Computed values

## Y<sub>4</sub>Ag in I4/mmm, no. 139
r2SCAN results
unit-cell parameter a: 3.573 Å
unit-cell edge length c: 23.34 Å

## V<sub>3</sub>C in Cmcm, no. 63, sulfur substitutional on carbon, 1 in every 6 substituted
r2SCAN results
unit-cell parameter a: 3.008 Å
cell parameter along the b axis: 8.526 Å
unit-cell edge length c: 6.883 Å
mean dopant–neighbour distance over the 9 closest atoms: 2.343 Å
ΔV<sub>atom</sub>/V<sub>atom</sub>: 2.910 %